## C₁₄H₂₈N₂O₆ (space group P1̄)
hybrid DFT (HSE06) results
calculated band gap Eg: 6.8 eV

## IrWTe₄ (space group Cm)
hybrid DFT (HSE06) results
calculated band gap Eg: 0.7 eV

## RbBiP₄O₁₂ (space group C2/c)
DFT (r2SCAN) results
calculated band gap Eg: 5.7 eV

## LiTl₂V₃F₁₂ (space group R3̄m)
hybrid DFT (HSE06) results
calculated band gap Eg: 3.1 eV